Simulation summary

Within r²SCAN, an interstitial B atom ($\mathrm{B_{i}}$) in iridium dioxide (P4$_2$/mnm) (in equilibrium with B$_2$H$_6$ and H$_2$ at 1 bar each, compound phases excluded) (remark: not checked against measurements; beyond the dilute limit, so only a formal value) is found to have a common logarithm of the equilibrium B-to-host atom ratio in solid solution at 100 °C of 13.1, a common logarithm of the equilibrium B-to-host atom ratio in solid solution at 400 °C of 9.4 and a common logarithm of the equilibrium B-to-host atom ratio in solid solution at 800 °C of 7.7.
Within r²SCAN, B trapped at a vacancy in Ta (P42/mnm) (the lowest of the inequivalent Ta sites, vacancies in equilibrium, under 1 bar each of B2H6 and H2, if no compound forms) (remark: not checked against measurements) is found to have a common logarithm of the equilibrium B-to-host atom ratio in solid solution at 100 °C of -6.0.
An interstitial B atom ($\mathrm{B_{i}}$) in Ta$_4$N$_5$ (I4/m) (in equilibrium with B$_2$H$_6$ and H$_2$ at 1 bar each, compound phases excluded) was studied in r2SCAN+rVV10 on rescaled r2SCAN geometries (remark: not checked against measurements), where its common logarithm of the equilibrium B-to-host atom ratio in solid solution at 100 °C equals -32.6, its common logarithm of the equilibrium B-to-host atom ratio in solid solution at 400 °C equals -15.9 and its common logarithm of the equilibrium B-to-host atom ratio in solid solution at 800 °C equals -8.1.